an unsupported (100) nanosheet comprising 6 cationic layers of m-Hf0.5Zr0.5O2 (P21/c) (alternating Hf/Zr layers, 1 × (3 O → 2 N) substitution per face per 27 Å² cell) was studied in r2SCAN+rVV10 (remark: not checked against measurements), where its surface stress along the cell's 5.21 Å edge (positive if tensile) equals -3.32 N/m, its surface stress perpendicular to the cell's 5.21 Å edge (positive if tensile) equals -2.81 N/m and its magnitude of the shear surface stress along the cell's 5.21 Å edge equals 0.00 N/m.